Computed values

When Ti at an interstitial site in zinc-blende AlP is calculated with r²SCAN, the Bader charge of the Ti atom (defect charge +4) is 1.55 e, the Bader charge of the Ti atom (defect charge +3) is 1.42 e, the Bader charge of the Ti atom (defect charge +2) is 1.18 e and the Bader charge of the Ti atom (defect charge +1) is 0.95 e. We ran r2SCAN+rVV10 on a top Ti atom (originally bonded to 4 O and 2 F) carrying 4 hfac (the surface has 4 F fewer) on fluorinated anatase TiO2(101), with 10.3 F per nm² (1.16 nm² cell) (remark: crowded by its periodic images) and found that its Bader charge of the Ti atom is 2.41 e, its total Bader charge of the ligands is -2.35 e, its outward displacement of the Ti atom is 2.75 Å, its length of the Ti atom's shortest bond to the surface is 1.90 Å and its number of the Ti atom's remaining bonds to the surface is 1. We ran r²SCAN on a Ti-for-Hf substitution in Hf1 O4 Zr1 (Cmmm) and found that its Bader charge of the Ti atom (defect charge 0) is 2.40 e, its Bader charge of the Ti atom (defect charge -1) is 2.07 e and its Bader charge of the Ti atom (defect charge -2) is 1.77 e. We ran r2SCAN+rVV10 on a Ti-for-Ge substitution in α-GeSe (Pnma) (remark: this charge state isn't settled) and found that its Bader charge of the Ti atom (defect charge -1) is 1.26 e.